First-principles data

## Cr₅Se₆S₂ (P3̄m1, trigonal)
r2SCAN meta-GGA results
plasma frequency anisotropy ωp,mid/ωp,max along the principal axes: 1
solar absorption efficiency of a flat surface: 64 %
daylight transmittance at a film thickness of 10 nm: 41 %
localized surface plasmon resonance quality factor −ε1/ε2 at 633 nm: 0.00
reflectance at 633 nm: 38 %
ΔR between polarizations at 633 nm: 9 points

## ZrTiTe4 (P2/m)
r2SCAN+rVV10 results
plasma frequency anisotropy ωp,mid/ωp,max along the principal axes: 0.96
solar absorption efficiency of a flat surface: 57 %
daylight transmittance at a film thickness of 10 nm: 51 %
localized surface plasmon resonance quality factor −ε1/ε2 at 633 nm: 0.00
reflectance at 633 nm: 38 %
ΔR between polarizations at 633 nm: 13 points

## Zr3GeO (Cmcm)
r2SCAN meta-GGA results
plasma frequency anisotropy ωp,mid/ωp,max along the principal axes: 0.89
solar absorption efficiency of a flat surface: 45 %
daylight transmittance at a film thickness of 10 nm: 24 %
localized surface plasmon resonance quality factor −ε1/ε2 at 633 nm: 0.00
reflectance at 633 nm: 50 %
ΔR between polarizations at 633 nm: 7 points

## Ti₂SiN (P6₃/mmc, hexagonal)
r2SCAN meta-GGA results
plasma frequency anisotropy ωp,mid/ωp,max along the principal axes: 1
solar absorption efficiency of a flat surface: 42 %
daylight transmittance at a film thickness of 10 nm: 22 %
localized surface plasmon resonance quality factor −ε1/ε2 at 532 nm: 0.00
reflectance at 532 nm: 53 %
ΔR between polarizations at 532 nm: 10 points